SiMe3(NHSiMe3) adsorbed on bare monoclinic HfO2(001), coverage 0.95 per nm², intact by HSE06-D3//r2SCAN+rVV10 (remark: not checked against measurements; the surface is metastable, as it has a lower form; at best metastable, as a reacted form is lower in r2SCAN+rVV10; a bond of the surface opens) → adsorption energy, defined as E(adsorbate/surface) − E(surface) − E(free adsorbate) -1.82 eV
Al(CH3)2Cl adsorbed on Al-terminated RuAl(100) precovered with 2.5 Me-amd per nm², 1.61 nm² cell, Me-amd: N,N'-dimethylacetamidinate by RPBE//rev-vdW-DF2 (remark: the same calculation in rev-vdW-DF2 missed its lab check on clean surfaces) → energy of adsorption (negative = exothermic) 0.64 eV
InMe3 adsorbed on AlN(0001), with three F for every four top Al atoms, coverage 1.00 per nm², intact by RPBE-D3//r2SCAN+rVV10 (remark: not checked against measurements; partly dissociated, with a bond stretched by over 18%; the slab has an unscreened polarization field; at best metastable, as a reacted form is lower in r2SCAN+rVV10; a bond of the surface opens) → adsorption energy, defined as E(adsorbate/surface) − E(surface) − E(free adsorbate) -2.15 eV
CH3C(CH2)CH3* on Al/Cu-terminated θ-CuAl2(101) by r2SCAN+rVV10//rev-vdW-DF2 (remark: the same calculation in rev-vdW-DF2 missed its lab check) → energy of adsorption (negative = exothermic) -0.57 eV, E_f (vs. CH4(g), H2(g)) 3.13 eV
TiI4 adsorbed on Si-terminated C54-TiSi2(111) precovered with 3.7 N(CH3)2 per nm², 1.36 nm² cell by RPBE//rev-vdW-DF2 (remark: the same calculation in rev-vdW-DF2 missed its lab check on clean surfaces) → energy of adsorption (negative = exothermic) 0.06 eV
BCl3 adsorbed on Si(111)-(1×1)-F with monolayer F termination of the top Si atoms, 0.87 intact molecules per nm² by HSE06-D3//r2SCAN+rVV10 (remark: not checked against measurements; an idealized termination; at best metastable, as a reacted form is lower in r2SCAN+rVV10) → adsorption energy, defined as E(adsorbate/surface) − E(surface) − E(free adsorbate) -0.28 eV
BH3 on Mo(110) with 2.7 preadsorbed N(CH3)2 per nm², surface cell area 1.12 nm² by optB88-vdW//rev-vdW-DF2 (remark: the same calculation in rev-vdW-DF2 missed its lab check on clean surfaces) → energy of adsorption (negative = exothermic) -2.86 eV, adsorption energy relative to that on the clean surface (positive = destabilized) -0.05 eV
adsorbed Co(CH2CHCH2)(CO)3 on CoSi(100) (mixed Co/Si termination, I precoverage 5.1 nm⁻²), surface cell area 1.56 nm² by rev-vdW-DF2 (remark: this method missed its lab check on clean surfaces) → energy of adsorption (negative = exothermic) -0.38 eV
Ir(MeCp)(cod) adsorbed on Ir(211) precovered with 7.7 CO per nm², 1.82 nm² cell, cod: 1,5-cyclooctadiene by r2SCAN+rVV10//rev-vdW-DF2 (remark: the same calculation in rev-vdW-DF2 missed its lab check on clean surfaces) → energy of adsorption (negative = exothermic) -1.85 eV
W(CO)6 adsorbed on H-terminated Ge(100)-(2×1) with one H per dimer atom, 0.78 intact molecules per nm² by rev-vdW-DF2//r2SCAN+rVV10 (remark: not checked against measurements) → adsorption energy, defined as E(adsorbate/surface) − E(surface) − E(free adsorbate) -0.37 eV
Ti(OiPr)4 adsorbed on bare GaN(10-10), 0.55 intact molecules per nm² by HSE06-D3//r2SCAN+rVV10 (remark: not checked against measurements) → adsorption energy, defined as E(adsorbate/surface) − E(surface) − E(free adsorbate) -4.57 eV
pyridine adsorbed on bare β-Si3N4(10-10), coverage 0.76 per nm², intact by r2SCAN+rVV10 (remark: not checked against measurements; the gap nearly closes, so it's sensitive to the cell and method; a bond of the surface opens) → adsorption energy, defined as E(adsorbate/surface) − E(surface) − E(free adsorbate) -2.73 eV